TASK on r2SCAN geometries predicts that SiGe (F-43m) with Bi replacing 0.926% of the Ge atoms (2.2×10²⁰ cm⁻³) (ordered alloy, periodically repeated neutral dopants, lattice constants fixed at the undoped r2SCAN values, no SOC) (remark: the same calculation in HSE06 missed its lab check) has a computed change in the band gap on doping (between the host-like band edges) of -0.032 eV.